Computed values

We ran r2SCAN meta-GGA on Ga on Al's site near the interface of Al2O3 on GaN(0001) (4.8 Å into the amorphous Al2O3 from interface 1, the Ga face, (0001), of GaN against Al2O3, at a site bonded to 4 O) (remark: one site in one model; one charge is only metastable; the glass itself may hold the carrier; the same calculation in HSE06 missed its lab check) and found that its (0/-1) charge transition level above the VBM of GaN is 3.24 eV and its (0/-2) charge transition level above the VBM of GaN is 2.87 eV.

When the reaction O-GeH3* + H2O → O-GeH2(OH)* + H2 (co-reactant's ligand exchange; following O-H* + Ge2H6 → O-GeH3* + GeH4; the grafted Ge is bonded to one O of the surface; GeH3 = germyl) on α-cristobalite SiO2(101) with 4.9 single silanols per nm² (1.63 nm² cell) is calculated with transition-state theory on HSE06-D3(BJ)//r2SCAN+rVV10 (remark: r2SCAN+rVV10 missed its lab check on barriers), the log10 k for the surface reaction of the adsorbed reactant (k in s⁻¹, 300 °C) is -5.0 and the log10 k for the surface reaction of the adsorbed reactant (k in s⁻¹, 400 °C) is -2.8.

When an O atom (neighbours Ga at 1.79 Å (which has 4 O), Ga at 1.82 Å (4 O); 3.7 Å from the defect) at an O vacancy (charge +2; the missing O was bonded to 4 Ga; nearest metals Ga at 2.2 Å, Ga at 2.2 Å, Ga at 2.5 Å, Ga at 2.7 Å and Ga at 3.5 Å) in indium gallium oxide (amorphous, 1 In per 5 Ga) (broadened by 1 eV, energy scale aligned to the experimental peak of ZnO) is calculated with r2SCAN with half a core hole (remark: not checked against measurements; a learned potential made the glass), the O K-edge absorption cross section at the 1st of 3 peaks is 0.99 Mb, the oxygen K-edge photoabsorption cross section at peak 2 of 3 is 1.10 Mb and the O K-edge XANES intensity at the top of peak 3 of 3 (as a cross section) is 0.43 Mb.

When F on O's site next to In on Hf's site in monoclinic HfO2 (P21/c) (charge -1, spin 1/2, on the O site with 3 Hf at a mean 2.08 Å, about C1 symmetry, nucleus: O with 3 Hf at 2.07 to 2.19 Å and 1 In at 2.41 Å, 2.41 Å from the atom with the most spin) is calculated with HSE06 hybrid DFT (remark: this charge is never the stable one), the isotropic hyperfine interaction with the oxygen-17 nucleus is -77.8 MHz, the A_dip(¹⁷O) (A∥ = A_iso + 2A_dip) is -3.42 MHz, the CQ(¹⁷O) is -0.96 MHz, the asymmetry parameter η is 0.17, the Voronoi spin population of the atom is 0.053 electrons and the s contribution to the site's PAW-sphere spin magnetisation is 0.008 electrons.

When In on Al's site in α-Al2O3 (R-3c) (in its lowest form at each charge) is calculated with DD-r2SCAN (remark: not checked against measurements), the relaxation volume for q = +1, EF at the VBM is 11.3 Å³ and the V_rel (q = +1, EF = CBM) is 19.3 Å³.

When a bilayer of WSSe (S-W-Se from the bottom) on WSSe (Se-W-S from the bottom) in AbA AbA stacking (at -2% biaxial strain, sites lettered from the bottom, anions in capitals) is calculated with optB86b-vdW (remark: not checked against measurements; sensitive to the choice of valence shells), the total energy relative to the AbA BcB configuration is 67.13 meV per unit cell and the vertical distance between the nearest atomic planes of adjacent layers is 3.634 Å.

We ran LAK on r2SCAN geometries on a Ga atom (bonded to 5 O at 1.89 to 2.12 Å) in indium gallium oxide (amorphous, 1 In per 2 Ga) (no defects, quench #5) (remark: such values missed their lab check; a learned potential made the glass) and found that its ⁷¹Ga quadrupole coupling constant (C_Q) is -22.1 MHz.

When SiH4 adsorbed on Si-terminated MnP-type RhSi(011) (axes b < a < c) precovered with 4.4 PF3 per nm² (in-plane cell area 1.58 nm²) is calculated with r2SCAN+rVV10//rev-vdW-DF2 (remark: the same calculation in rev-vdW-DF2 missed its lab check on clean surfaces; an adsorbed state may be short-lived; it may split as it lands), the adsorption energy, with more negative values meaning stronger binding is -0.26 eV.

We ran RPBE on r2SCAN geometries on Ir migration by the vacancy mechanism in CuAl2 (I4/mcm) (starting from Ir on Al's site and a vacancy of Al, whose lowest pair has Ir moved to Cu's site) (remark: not checked against measurements; a lower, disordered structure isn't counted; activation energies built on it missed their lab check) and found that its migration energy for three-dimensional diffusion is 1.11 eV and its highest saddle-point energy for solute jumps, relative to the most stable solute–vacancy pair is 1.11 eV.

We ran G0W0@ωB97X-D3(BJ)//ωB97X-D3(BJ) on gaseous Hf(NH2)3(NMe2) (name: triamido(dimethylamido)hafnium) (remark: not checked against measurements) and found that its electron binding energy of occupied level 7, numbered downward from the highest with degenerate levels taken together is 13.0 eV, its electron binding energy of occupied level 8, numbered downward from the highest with degenerate levels taken together is 13.7 eV, its electron binding energy of occupied level 9, numbered downward from the highest with degenerate levels taken together is 14.9 eV, its electron binding energy of occupied level 10, numbered downward from the highest with degenerate levels taken together is 15.3 eV, its electron binding energy of occupied level 11, numbered downward from the highest with degenerate levels taken together is 15.6 eV and its electron binding energy of occupied level 12, numbered downward from the highest with degenerate levels taken together is 15.7 eV.

When cubic RuSi (Pm-3m) (under uniaxial compression along [110], all other stress components relaxed) is calculated with r2SCAN meta-GGA (remark: run without spin, though a magnetic state lies lower at the highest stress), the transverse strain along [001] at 0.8% compressive strain is 0.1 %, the transverse strain along [001] at 2% compressive strain is 0.3 %, the transverse strain along [001] at 4% compressive strain is 0.7 %, the transverse strain along [001] at 6% compressive strain is 1.3 % and the transverse strain along [001] at 8% compressive strain is 2.0 %.

When V_Ge at a 90° Shockley partial in cubic Ge (Fd-3m) (Burgers vector 1/6⟨112⟩, line along ⟨110⟩, glide plane (111), core structure: glide set, with the single-period reconstruction, one defect per 16.1 Å of line) is calculated with r2SCAN meta-GGA (remark: not checked against measurements), the (0/-1) transition level above the bulk valence band maximum for the defect at the dislocation core is 0.18 eV, the bulk defect level (0/-1) above Ev is 0.12 eV and the bulk defect level (-1/-2) above Ev is 0.20 eV.

We ran r2SCAN+rVV10 on a surface O atom (bonded to 2 Zn, and to Si of the adsorbate; 0.5 Å above the adsorbate-free surface's top heavy atom) beside the adsorbed product of the step SiH3* → SiH2* + H* (earlier: SiH3(NiPr2) dissociates at its bond to NiPr2) on clean (10-10) surface of wurtzite ZnO (at a coverage of 0.75/nm²) (remark: the product may have lower forms) and found that its shortest O–Zn bond is 1.99 Å, its d_max(O–Zn) is 2.03 Å and its surface–adsorbate O–Si bond length is 1.67 Å.

When Al(N(CH3)2)2(Me-amd) adsorbed on Al/Cu-terminated η2-CuAl(001) (axes b < c < a) (Me-amd: N,N'-dimethylacetamidinate) is calculated with detailed balance with unit sticking on optB88-vdW//rev-vdW-DF2 (remark: the same calculation in rev-vdW-DF2 missed its lab check on binding energies), the log10(kd/s⁻¹) for desorption at 200 °C is -9.9, the log10(kd/s⁻¹) for desorption at 300 °C is -4.2 and the log10(kd/s⁻¹) for desorption at 400 °C is -0.2.

We ran DFT (PBEsol) on BaZrO3 perovskite (2 Nb_Zr + 1 Ba vacancy per 8 f.u.) (stress-free R-3m cell, most stable atomic arrangement found) (remark: not checked against measurements) and found that its ω_min of the optical phonons at Γ (39-atom cell, nonanalytic term excluded) is 56 cm⁻¹ and its max. optical phonon freq. at Γ (39-atom cell, no NAC) is 813 cm⁻¹.

We ran harmonic transition-state theory on rev-vdW-DF2 on the splitting of surface-bound CH3CHCH2N(CH3)CH3 into surface-bound CH3CHCHN(CH3)CH3 and one hydrogen adatom on the nickel/silicon-terminated (010) face of NiSi (b the shortest axis, c the longest) (remark: this method missed its lab check on barriers; a much lower path may exist) and found that its log10 of the forward rate constant in s⁻¹ at 200 °C is 2.6, its log10 of the forward rate constant in s⁻¹ at 300 °C is 4.7, its log10 of the forward rate constant in s⁻¹ at 400 °C is 6.2 and its log10 of the backward rate constant in site⁻¹ s⁻¹ at 300 °C and unit coverages is 5.7.

We ran DD-r2SCAN on Al on Si's site next to Zn on Si's site in diamond cubic Si (Fd-3m) (net spin 1 μB at charge 0 and 0 μB at charge -1) (remark: depends on the cell's size; such values missed their lab check) and found that its vertical emission energy for radiative capture of an electron by the defect in charge state 0 is 0.90 eV, its vertical absorption energy for exciting an electron from the defect at charge -1 to the conduction band is 0.97 eV, its Eem^vert (h⁺ capture, initial q = -1) is 0.18 eV and its vertical photoionization energy for hole emission from charge state 0 is 0.25 eV.

We ran r2SCAN meta-GGA on the F_i-Ga_Si complex in 4H-SiC (P6_3mc) (4H polytype, charge 0, Cs symmetry, atom: the defect's F, with 1 C and 1 Ga as neighbours) and found that its valence angle ∠(C–F–Ga) is 136 deg.

When the reaction CH3OH* → CH3* + OH* on Ir(111) precovered with 3.9 CO per nm² (1.03 nm² cell) is calculated with r2SCAN+rVV10//rev-vdW-DF2 (remark: not checked against measurements), the reaction energy for separately adsorbed reactants and products is 0.01 eV.

When Hf_Si near the o-phase Hf0.5Zr0.5O2(100)/amorphous SiO2 heterointerface (within a-SiO2, 2.1 Å beyond interface 2, first shell of 4 O) is calculated with HSE06 hybrid DFT (remark: one site in one model), the total spin magnetization in charge state +1 is 1 μB, the distance from the Hf atom to its nearest bonded neighbor, O, in the +1 charge state is 1.890 Å, the intrinsic atomic orbital (IAO) partial charge of Hf in charge state +1 is 1.65 e and the maximum on-site spin moment from Hirshfeld partitioning, on O, charge state +1 is 0.78 μB.

When the point defect As_La in rhombohedral LaAlO3 is calculated with G0W0@r2SCAN + r2SCAN relaxation energies (remark: r2SCAN misplaces the host's 4f levels; the host's gap may be too narrow; not converged with the cell's size; not checked against measurements), the E(0/-) - E_VBM is 4.44 eV and the E(-/2-) - E_VBM is 4.84 eV.

When the N_i-H_i complex in wurtzite GaN (net spin moment: 1 μB for charge +1, 0 μB for charge 0) is calculated with DD-r2SCAN + one-dimensional multiphonon theory with HSE06 coupling (remark: from an extrapolated curve; depends on where the coupling is taken; such values missed their lab check badly, and real capture can be far faster), the direct multiphonon-emission cross section for valence-band hole capture at 300 K, q = 0 is 3.1e-18 cm².

We ran RPBE on r2SCAN geometries on one impact of a neutral 25 eV H atom on 1L-WSe2 (impacting along the normal, in-plane distances 0.51 Å from the uppermost Se and 1.48 Å from W 1.7 Å below the top, at 0 K, when the force on the projectile peaks) (remark: not checked against measurements; the pseudopotentials make the closest collision's repulsion too low; one trajectory, not a mean) and found that its potential energy U, with U = 0 for the slab at rest and the projectile infinitely far away is 23.92 eV.

When an ordered monolayer of the carboxylic acid C11H5F17O2 (R-COOH → RCOO* + H*, R = 1H,1H,2H,2H-perfluorodecyl, H* on a surface anion) on uncoated MgO(100) substrate (packing density 3.25 molecules/nm², 2 per supercell) is calculated with rev-vdW-DF2 (remark: not checked against measurements), the grafting energy per molecule from the vapour onto the ungrafted surface (favourable when negative) is -2.05 eV and the reaction energy per unit area relative to the uncoated surface and gas-phase molecules (negative = favorable) is -6.6 eV/nm².